Formula & Symmetry & Case & Method & Calculated minimum direct band gap [eV] & measured \\
\hline
LiCuZnHfS$_4$ & #16 & - & r2SCAN0 & 3.606 & - \\
orthorhombic ZnGeN$_2$ & - & uniaxially strained by +1.5% along [100] & HSE06 & 3.225 & unstrained ZnGeN2 (Pna21): band gap 3.4 eV (direct) \\
C$_6$H$_8$Ga$_2$O$_4$ & #2 & - & HSE06+D3(BJ) & 4.454 & - \\
Cs$_2$HgPo$_2$ & #12 & - & MN12-SX & 1.537 & - \\